Calculated properties

Within r²SCAN, CaLa2PtO6 (P2_1/m, No. 11) (nonmagnetic calculation) is found to have a density of 6.88 g/cc and a cohesive energy E_c of 6.00 eV per atom.